Calculated properties

Calculations on the (103) surface plane of yttrium iron rhodium silicide YFeRhSi2 [I-4m2, #119] (without spin polarization) with r2SCAN+rVV10 yield an E_surf of 2.1 J/m2.
With r2SCAN, we obtain for ScAl(BO3)2 [R-3, #148] a density of 3.53 g cm⁻³, an E_hull (compound itself excluded from the hull) of 2 meV atom⁻¹ and a cohesive energy of 6.82 eV atom⁻¹.